r²SCAN+rVV10 predicts that an unsupported (010) nanosheet comprising 6 cationic layers of m-Hf₀.₅Zr₀.₅O₂ (P21/c) (Hf and Zr in alternate planes, with 1 × (O added as a peroxide) on each face per 27 Å² cell) (remark: not checked against measurements) has an average bond length of 2-fold coordinated surface O of 1.98 angstrom, an average Bader charge of 2-fold coordinated surface O of -1.21 e, an average bond length of 4-fold coordinated surface O of 2.21 angstrom, an average Bader charge of 4-fold coordinated surface O of -1.36 e, a mean bond length of peroxide O bound to 2 cations (at the surface) of 2.17 Å and a mean Bader charge of peroxide O bound to 2 cations (at the surface) of -0.66 e.

r2SCAN gives a pair made of C substituting for Al and C substituting for O (C_Al–C_O) in corundum (Al₂O₃) (charge +3) (remark: such values missed their lab check, which had only other elements) an initial-state Al 2p core-level binding energy shift relative to the pristine crystal for an atom 2.4 Å from the defect center of 1.14 eV, an Al 2p binding energy shift from the defect-free crystal in the initial-state approximation, for one atom 2.9 Å from the defect centre (lower value of 2 site types at this distance) of 1.41 eV, an initial-state Al 2p core-level binding energy shift relative to the pristine crystal for an atom 2.9 Å from the defect center (higher value of 2 inequivalent site types at that distance) of 1.52 eV, an initial-state Al 2p core-level binding energy shift relative to the pristine crystal for an atom 3.0 Å from the defect center of 1.38 eV, an initial-state Al 2p core-level binding energy shift relative to the pristine crystal for an atom 3.1 Å from the defect center of 1.22 eV and an initial-state Al 2p core-level binding energy shift relative to the pristine crystal for an atom 3.5 Å from the defect center of 1.07 eV.

harmonic transition-state theory on r²SCAN+rVV10//rev-vdW-DF2 gives the reaction TaHBr₄* + H* → TaBr₄* + H₂* on Al-terminated Al₃Ta(110) (remark: the same calculation in rev-vdW-DF2 missed its lab check on barriers) a base-10 logarithm of the per-site forward rate constant in s⁻¹ at 200 °C and unit coverages of 0.3, a base-10 logarithm of the per-site forward rate constant in s⁻¹ at 300 °C and unit coverages of 2.6, a base-10 logarithm of the per-site forward rate constant in s⁻¹ at 400 °C and unit coverages of 4.2 and a log10 of the site-normalized backward rate constant in s⁻¹ at unit coverages, 300 °C of -1.6.

r2SCAN predicts that Dy-doped layered hexagonal AlN (4.17% of cation sites, layers held flat) (stress-free, one quasi-random Al46Dy2N48 cell) (remark: not checked against measurements) has a unit-cell parameter a of 3.322 angstrom and a unit-cell parameter c of 4.201 angstrom.